Calculated properties

We ran optB86b-vdW on Tl3SbSe3 in R3m, #160 and found that its E_form is -0.29 eV/atom. We ran DFT (r2SCAN) on LuMgBC2 in R3m and found that its E_form is -0.32 eV/atom.